{"formula": "CoSi", "sg": "P2₁3", "case": "Cl diffusing interstitially, Cl adjacent to 2 Co and 3 Si at the highest saddle of the three-dimensional diffusion path, with host Co shifted out of lattice positions", "xc": "r²SCAN", "lowest of the three local vibrational mode energies of Cl (host atoms fixed) [meV]": 44, "ħω_2 of Cl in the frozen host (ω_1 ≤ ω_2 ≤ ω_3) [meV]": 50, "highest Cl vibrational frequency ħω in the rigid-lattice approximation [meV]": 57}